{"compound": "Ir", "space_group": "Fm-3m", "system": "cleavage through a sheet of interstitial F in the (111) plane, 3.91 F per nm² or 1 per 4 primitive cells of the plane, neutral cell, cut between atomic planes 2.22 Å apart", "method": "DFT (r2SCAN)", "remark": "not checked against measurements; r2SCAN probably overstates the clean faces' magnetism", "relaxed ΔW_sep per F atom (bulk-to-surface E_seg, negative if embrittling) [eV]": -6.81, "relative change in relaxed W_sep vs. the pure crystal [%]": -84.6, "relaxed cleavage energy (sum over both faces) [J/m^2]": 0.777}